{"formula": "VFe3", "sg": "Pm-3m", "xc": "r²SCAN-L", "remark": "doubtful", "net magnetic moment [μB/atom]": 1.2}
{"formula": "trigonal BaSi2", "sg": "P-3m1", "case": "-0.75% biaxial strain in the (0001) plane", "xc": "rMS-RPBEl", "density of states within about 0.2 eV of the Fermi level [states/eV per atom]": 0.268, "mean Fermi velocity [10⁵ m/s]": 5.636, "energy relative to the unstrained cell [meV/atom]": 1.328, "mean in-plane stress, positive in tension [GPa]": -1.078}
{"formula": "tetragonal perovskite lead(II) titanate", "case": "+1% (100) biaxial strain", "xc": "HSE", "computed band gap [eV]": 3.1}
{"formula": "Ga2Ni2NbTa", "sg": "P-4m2", "xc": "rSCAN", "computed band gap [eV]": 0.2}